When BaHfN2 in P4/nmm is calculated with GGA-PBEsol, the net spin moment is 0.0 μB per atom.
We ran r²SCAN on CuHgNb2S4 in R3m and found that its net spin moment is 0.0 μB per atom.
We ran r²SCAN on Pt3LiB in P-62m, No. 189 and found that its net spin moment is 0.0 μB per atom.
When SiS2O8 in R-3c, No. 167 is calculated with r²SCAN+D4, the net spin moment is 0.0 μB per atom.
We ran r²SCAN on Bi2Pt3Mg3Sb in P3m1, No. 156 and found that its net spin moment is 0.0 μB per atom.
We ran r²SCAN on Ni2CsAs2 in I4/mmm, No. 139 and found that its net spin moment is 0.0 μB per atom.
We ran r²SCAN on Ga3Ir in P6_3/mmc, No. 194 and found that its net spin moment is 0.0 μB per atom.
When PdAcGe2 in Immm, No. 71 is calculated with r²SCAN, the net spin moment is 0.0 μB per atom.
We ran r²SCAN on Ru3OsSi2 in P4/mmm and found that its net spin moment is 0.0 μB per atom.
When Ga4Mo2Hf in I4/mmm, No. 139 is calculated with r²SCAN, the net spin moment is 0.0 μB per atom.
When AgRhO2 in P63/mmc is calculated with r²SCAN+rVV10, the net spin moment is 0.0 μB per atom.
We ran r²SCAN on AlMoSi in P3_212, No. 153 and found that its net spin moment is 0.0 μB per atom.
When GaCu4Ir in Cmmm, No. 65 is calculated with GGA-PBE, the net spin moment is 0.0 μB per atom.
When MoO(PO4) in P4/n is calculated with r²SCAN, the net spin moment is 0.0 μB per atom.
When VP2 in C2/m is calculated with r²SCAN, the net spin moment is 0.0 μB per atom.
When Pm2SnI2 in R-3m is calculated with r²SCAN+rVV10 (remark: 4f moments left out), the net spin moment is 0.0 μB per atom.